* C8H6S2 (#14), shear strain of +1.2% between the [001] and [010] directions: r2SCAN+D3(BJ) energy relative to the unstrained cell 0.035 meV/atom, shear stress 0.077 GPa
* V5MnSi2 (#115), uniaxial strain ∥ [001]: +1.5%: r²SCAN volume 12.4 Å³ per atom
* CoPtNi2Si4 (#107), ε_biax = +2.4% in the (001) plane, all other strains zero: optB88-vdW density of states within about 0.2 eV of the Fermi level 0.426 states/eV per atom
* ZrPtSe3Te (#8), pressurized to 1.5 GPa: MGGAC density of states within about 0.2 eV of the Fermi level 0.129 states/eV per atom